Task: estimate the PBEsol result for diffusion of the pair of substitutional Ti and a vacancy on Al sites along the Σ5 (310)[001] symmetric tilt grain boundary in CsCl-type RhAl (remark: not checked against measurements).
Answer: energy change on moving the defect from bulk RhAl to the boundary (negative if energetically favourable) -0.81 eV